Q: What does DFT-LDA give for La2ZnO2 (I4/mmm, #139)?
A: The density of states within about 0.2 eV of the Fermi level is 0.589 states/eV per atom.

Q: What does GGA-PBEsol give for MnRhPtAu (Pmmm)?
A: The bulk modulus is 213 GPa.

Q: What does TM give for V3Mo2 (R-3m, #166) (-1.5% uniaxial strain along [0001])?
A: The density of states within about 0.2 eV of the Fermi level is 1.013 states/eV per atom, the energy relative to the unstrained cell is 1.562 meV/atom and the uniaxial stress, positive in tension is -1.726 GPa.

Q: What does GGA-PBEsol give for NaFeO3 (R-3c, #167) (remark: not the ground state)?
A: The volume is 9.4 Å³/atom.

Task: estimate the GGA-PBEsol result for CaSrSi (F-43m, #216).
Answer: elastic constant C44 14.99 GPa, Poisson's ratio (Hill average) 0.257, longitudinal speed of sound in a polycrystal 4.832 km/s, transverse speed of sound in a polycrystal 2.764 km/s and elastic Debye temperature 285.6 K

Task: estimate the DFT-LDA result for Cu2GaAlS4 (I-42m, #121).
Answer: volume 17.8 Å³/atom

Task: estimate the LDA (VWN) result for Y2H2ClI3 (P3m1).
Answer: calculated band gap 2.91 eV

Q: What does MACE-MPA-0 (machine-learned potential) give for Sc6TaO12 (R-3)?
A: The elastic constant C44 is 76.47 GPa, the Poisson's ratio (Hill average) is 0.309, the longitudinal speed of sound in a polycrystal is 7.312 km/s, the transverse speed of sound in a polycrystal is 3.846 km/s and the elastic Debye temperature is 561.6 K.